Simulation summary

SrTiO₃ in the amorphous state, reaction Ti-O + HCl → Ti-Cl + H-O of one molecule with one Ti-O bond, 3 typical bonds, averaged / rev-vdW-DF2 on r²SCAN+rVV10 geometries (remark: the same calculation in r2SCAN+rVV10 missed its lab check on reaction energies; a learned potential made the glass; the search is unsure in glasses with a metal; at some sites the attacked bond doesn't fully break; at some sites it includes a lasting rearrangement of the glass) / reaction energy ΔE referenced to the isolated molecule and the bare glass, negative if favorable: 0.29 eV
Si (elemental silicon), Au–Ga complex (AuSi–GaSi), charge 0, spin 1, about C3v symmetry, nucleus: Si with 3 Si at 2.34 to 2.36 Å and 1 Au at 2.42 Å, 2.42 Å from the atom with the most spin, mean of 3 alike / r²SCAN on HSE06 geometries (remark: the ground state is unsure) / Voronoi spin population of the atom: 0.238 electrons
Sn(OH)₃-OSn(OH)₃ + HF₂⁻ + NH₄⁺ reaction (aqueous, Sn-O cleavage, SnO₂ cluster model), pathway with the new ligand coordinating to the metal first, 3 additional explicit waters, preformed etchant complex at 1 mol/L / LC-ωPBE-D3(BJ)/SMD//B3LYP-D4 (remark: this method missed its lab check; includes the metal's uptake of water; the metal may hold too few waters; forms with a further bridge, which can be much lower, were left out) / G_rel of the product complex (25 °C, reference: infinitely separated reactants): -119.4 kJ mol⁻¹
amorphous In-Zn oxide (In:Zn = 1:5), Zn atom (bonded to 4 O; 3.87 Å from the defect) (the higher in coupling of 2 such) at interstitial H (charge +1; as a hydroxyl; nearest metals Zn at 2.4 Å, Zn at 2.4 Å, Zn at 2.6 Å, Zn at 2.6 Å and In at 2.7 Å) / LAK on r²SCAN geometries (remark: such values missed their lab check; a learned potential made the glass) / C_Q (e²qQ/h) of ⁶⁷Zn: 27.6 MHz
NiSi₂ (nickel disilicide) (space group Fm3̄m, no. 225), vacancy-assisted Cd migration, on the Si sublattice, in a pair with one Si vacancy / RPBE on r²SCAN geometries (remark: not checked against measurements; an upper bound; activation energies built on it missed their lab check) / activation energy for migration in three dimensions: 1.05 eV / peak energy of the highest impurity–vacancy exchange step, measured from the most strongly bound impurity–vacancy pair: 0.31 eV
one CH4 molecule on free-standing graphene with a 16-atom hole (four rings, fused as in pyrene) whose 10 rim atoms are replaced by O, in its physisorption well / r²SCAN+rVV10 / out-of-plane distance of the mass center from the middle plane of the sheet: 3.24 Å / in-plane separation between the molecular center of mass (COM) and the center of the defect: 4.73 Å / net charge of the molecule from Bader analysis: 0.00 e / shortest C···C contact distance, guest molecule to sheet: 3.27 Å / minimum H(molecule)–O(membrane) separation: 2.87 Å / minimum H(molecule)–C(membrane) separation: 2.97 Å
NiSi (nickel monosilicide) (space group Pnma, no. 62), Sb in solid solution, rich limits from the elemental reference phases or the onset of spontaneous vacancy formation, neglecting secondary compound phases / optB86b-vdW on r²SCAN geometries (remark: not checked against measurements) / equilibrium activation energy for diffusion by the interstitial mechanism, relative to its most stable site (Ni-rich limit): 5.78 eV / equilibrium activation energy for diffusion by the interstitial mechanism, relative to its most stable site (Si-rich limit): 4.80 eV
baddeleyite-type hafnium(IV) oxide, Y–Cu complex (Y_Hf–Cuᵢ), energetically preferred configuration in each charge state / HSE06 (remark: not checked against measurements) / change in defect formation energy at -1.5% volumetric strain under hydrostatic deformation, charge state +2, Fermi level at the VBM: 254 meV / change in defect formation energy at +1.5% volumetric strain under hydrostatic deformation, charge state +2, Fermi level at the VBM: -280 meV / strain-induced shift in formation energy under -2% in-plane biaxial strain on (001), q = +2, EF = E_VBM: 475 meV / strain-induced shift in formation energy under +2% in-plane biaxial strain on (001), q = +2, EF = E_VBM: -542 meV / formation energy change ΔE_form at the VBM for defect charge +2 (uniaxial stress ∥ [100], -1% strain): 102 meV / formation energy change ΔE_form at the VBM for defect charge +2 (uniaxial stress ∥ [100], +1% strain): -112 meV
short-circuited Re(0001)/HfO₂(001)/Re(0001) capacitor with a polar Pca2_1 film, 8 cation layers, hexagonal close-packed Re strained into lattice match with the film, sharp-interface monodomain model, P relative to Fm-3m fluorite / PBEsol on r²SCAN+rVV10 geometries (remark: not checked against measurements; the electrode is strained by up to 5.3%) / normal component of the electric field within the film (negative if directed against the polarisation): 7.2 MV/cm
Ru₂Al₃ (space group I4/mmm, no. 139), freestanding 1.21-nm-diameter nanowire oriented along the [110] direction, 37 atoms per unit cell, composition Al₂₂Ru₁₅, T = 300 K, transport along the wire axis / PBEsol on rescaled r²SCAN geometries (remark: not checked against measurements; functionals differ widely on its moments) / ballistic conductance at E − EF = -0.2 eV: 5.48 G₀ / ballistic conductance at E − EF = -0.1 eV: 5.49 G₀ / ballistic conductance at E − EF = +0.1 eV: 6.08 G₀ / ballistic conductance at E − EF = +0.2 eV: 6.51 G₀
α-cristobalite SiO2(101) with 4.9 single silanols per nm², reaction OH* + AcOH → OAc* + H2O (surface group's replacement), 1.63 nm² cell / RPBE//r²SCAN+rVV10 (remark: not checked against measurements) / barrier height ΔE‡ referenced to the adsorbed reactant state: 1.48 eV / TS energy relative to isolated reactants: 1.18 eV / E(TS) − E(adsorbed products): 1.04 eV
Ni(iPr-amd) adsorbed on Al-terminated Ni2Al3(10-11), iPr-amd: N,N'-diisopropylacetamidinate / RPBE//rev-vdW-DF2 (remark: the same calculation in rev-vdW-DF2 missed its lab check) / E_f (vs. Ni(s), CH₄(g), NH₃(g), H₂(g)): 7.38 eV
Al₂SbAs (space group P4̄m2, no. 115), I atom occupying an As lattice site (IAs), alloy with an ordered atomic arrangement / r²SCAN+rVV10 with HSE06 band edges (remark: a further charge may be stable) / highest stable charge state: 2 e / minimum stable charge q_min: 0.00 e
non-crystalline Ga-Zn oxide of metal composition Ga:Zn = 2:1, Zn atom (bonded to 4 O; 3.94 Å from the defect) at an O vacancy (charge 0; the missing O was bonded to 2 Ga and 1 Zn; nearest metals Zn at 1.6 Å, Ga at 1.7 Å, Ga at 2.4 Å, Ga at 3.1 Å and Ga at 3.2 Å) / LAK on r²SCAN geometries (remark: such values missed their lab check; a learned potential made the glass) / C_Q (e²qQ/h) of ⁶⁷Zn: 50.3 MHz
gaseous Zn(acac)2, name: bis(acetylacetonato)zinc / binary-encounter-Bethe (BEB) theory on G0W0 levels//ωB97X-D3(BJ) (remark: not checked against measurements) / kiz (Maxwellian, Te = 2 eV): 8.2e-16 m³/s / kiz (Maxwellian, Te = 3 eV): 6.1e-15 m³/s / kiz (Maxwellian, Te = 5 eV): 3.9e-14 m³/s / kiz (Maxwellian, Te = 10 eV): 2.1e-13 m³/s
clean amorphous Al₂O₃ surface, ligand transfer O* + Hacnac → O-H* + acnac* (acnac = 4-iminopent-2-en-2-olate), which hands acnac to a top Al atom (originally bonded to 3 O), in-plane supercell area: 1.11 nm2 / ωB97M-V//r²SCAN+rVV10 (remark: not checked against measurements; one patch of a glass that a learned potential made) / intrinsic barrier from the adsorbed state: 0.32 eV / transition state energy with respect to the separated reactants: -1.86 eV / backward reaction barrier: 0.64 eV / overall activation barrier (maximum energy increase from any state to a subsequent one): 0.32 eV